DFT results

r2SCAN meta-GGA gives an O atom (bonded to 2 In and 1 Ga; 3.41 Å from the defect) at an O vacancy (charge +2; the missing O was bonded to 2 In and 1 Ga; nearest metals Ga at 2.0 Å, In at 2.4 Å, Zn at 2.8 Å, Ga at 2.8 Å and In at 2.8 Å) in amorphous InGaZnO4 of low density (4.75 g/cm³) (remark: such values missed their lab check; a learned potential made the glass; includes a lasting rearrangement of the glass; the sign means little, as η is near 1) a ¹⁷O QCC (C_Q) of -4.37 MHz and a quadrupolar asymmetry parameter ηQ of 0.98. rev-vdW-DF2//r2SCAN+rVV10 gives an inhibitor layer of (dimethylamino)trimethylsilane (bound by SiMe3(NMe2) + H* → SiC3H9* + C2H7N) on amorphous WO3 with 4.1 OH per nm² (a model of tungsten's native oxide) (1.46 nm² cell) (remark: r2SCAN+rVV10 missed its lab check on layers' densities and losses; one patch of a glass that a learned potential made; sensitive to the site) a reaction energy per additional molecule on increasing the coverage from 0 to 0.7 nm⁻² of -1.14 eV, a reaction energy per additional molecule on increasing the coverage from 0.7 to 1.4 nm⁻² of -0.99 eV, a reaction energy per additional molecule on increasing the coverage from 1.4 to 2 nm⁻² of -0.91 eV, a reaction energy per additional molecule on increasing the coverage from 2 to 2.7 nm⁻² of -0.44 eV and a reaction energy per additional molecule on increasing the coverage from 2.7 to 3.4 nm⁻² of 0.92 eV. HSE06-D3(BJ)//r2SCAN+rVV10 predicts that the reaction WCl5 → WCl5* (in which the surface's Si-N bond parts) on a-Si3N4 with 4.3 NH2/nm² and 4.3 NH/nm² (surface cell area 1.16 nm²) (remark: r2SCAN+rVV10 missed its lab check on barriers; its edge-sharing tetrahedra may be unusually reactive; one patch of a glass that a learned potential made; the slab has a lower form) has an apparent barrier (transition state vs. separated reactants) of -1.31 eV. PBE0-D3(BJ)//ωB97X-D3(BJ) gives gaseous TaH2F⁻ (quartet, anion of: fluorodihydridotantalum) (remark: the doublet is spin-contaminated, so the true gap may differ much; a ground state's spin is unsure) a ΔE_elec (doublet − quartet) of 0.17 eV. harmonic transition-state theory on r2SCAN+rVV10//rev-vdW-DF2 predicts that the reaction vtms* → Si(CH3)2(CHCH2)* + CH3* on Cu(111) (vtms: vinyltrimethylsilane, SiC5H12) (remark: the same calculation in rev-vdW-DF2 missed its lab check on barriers) has a log10 of the forward rate constant in s⁻¹ at 200 °C of -1.9, a log10 of the forward rate constant in s⁻¹ at 300 °C of 0.6, a log10 of the forward rate constant in s⁻¹ at 400 °C of 2.3, a log10 of the reverse rate coefficient in s⁻¹ per surface site at 300 °C, for unit coverages of the reacting species of 1.6 and a log10 of the reaction probability per incident gas molecule at 300 °C of -9.2. HSE06 hybrid DFT predicts that a defect pair of hydrogen in an interstitial position and hydrogen in an interstitial position in sapphire (Al2O3) (global-minimum configuration found for each charge state) (remark: not checked against measurements) has a formation energy change ΔE_form of the defect in charge state 0 for a -1.5% hydrostatic change in cell volume of 114 meV, a formation energy change ΔE_form of the defect in charge state 0 for a +1.5% hydrostatic change in cell volume of -111 meV, a formation energy at -2% (001) biaxial strain relative to the unstrained crystal, q = 0 of 302 meV, a formation energy at +2% (001) biaxial strain relative to the unstrained crystal, q = 0 of -285 meV, a change in defect formation energy at -1% strain under uniaxial stress along [100] for charge state 0, most favorable orientation of 47 meV and a change in defect formation energy at +1% strain under uniaxial stress along [100] for charge state 0, most favorable orientation of -56 meV. r2SCAN+rVV10 gives the reaction FC6H4NH2 → C6H5FN* + H* (by N-H scission, opening one of the surface's Si-O bonds) on methyl-terminated amorphous SiO2 with residual OH (2.8 Si-CH3 and 1.4 OH per nm²), a model of SiOCH (surface cell area 1.45 nm²) (remark: not checked against measurements; one patch of a glass that a learned potential made; the slab may have a lower form) a ΔE_rxn (separated reactants → adsorbed products) of -0.55 eV. r2SCAN meta-GGA predicts that the amorphous phase of Ru50Ti50 (spin-restricted) (remark: not checked against measurements; a learned potential made the glass; rough, from one cell) has a bulk modulus of 200 GPa. DD-r2SCAN gives a defect pair of a gallium vacancy defect and an arsenic antisite on the gallium site in zinc blende AsGa (#216) (global-minimum configuration found for each charge state) a minimum principal component of the elastic dipole tensor for q = 0 (positive = expansive) of -9.6 eV, a second-largest principal component of the elastic dipole tensor for charge state 0 (positive if the defect expands the lattice) of -4.1 eV and a largest eigenvalue of the defect force-dipole tensor at charge 0 (positive when the defect expands the lattice) of -2.7 eV. HSE06 on r2SCAN+rVV10 geometries gives a free-standing (100) film of 4 cation layers cut from body-centred tetragonal (P42/mnm) AlN (indexing cell: 5.3 × 5.3 × 3.1 Å, adsorbates: none) (remark: not checked against measurements; the k-mesh can miss a band edge) a two-surface average ionization energy (IE) of 6.27 eV, an electron affinity averaged over both surfaces of 1.93 eV and a theoretical bandgap energy (counting any surface states) of 4.3 eV. harmonic transition-state theory on RPBE//rev-vdW-DF2 gives the reaction Ti(CH3CH(CH3)O)(NH2)* → Ti(CH3CH(CH3)OH)(NH)* on N/Ti-terminated TiN(100) a log10 of the forward rate constant in s⁻¹ at 200 °C of -9.2, a log10 of the forward rate constant in s⁻¹ at 300 °C of -5.2, a log10 of the forward rate constant in s⁻¹ at 400 °C of -2.5 and a log10 of the reverse rate constant in s⁻¹ at 300 °C of 10.1. HSE06 + one-dimensional multiphonon theory predicts that nitrogen in an interstitial position in baddeleyite-type HfO2 (net spin moment: 0 μB for charge +1, 1 μB for charge 0, metastable defect configuration for charge +1) (remark: a lower electronic state was found; one vibration describes it poorly; from an extrapolated curve; other routes probably dominate; such values missed their lab check badly, and real capture can be far faster) has a direct non-radiative multiphonon capture cross-section for electrons at 300 K, defect initially in charge state +1 of 1.3e-18 cm², a direct non-radiative multiphonon capture cross-section for electrons at 150 K, defect initially in charge state +1 of 2.4e-20 cm², a direct non-radiative multiphonon capture cross-section for electrons at 450 K, defect initially in charge state +1 of 8.5e-18 cm², a nonradiative electron capture coefficient at 300 K, direct multiphonon emission, for a center initially in charge state +1 of 1.2e-11 cm³/s and an activation energy of the electron capture cross-section near 300 K, charge state +1 of 0.14 eV.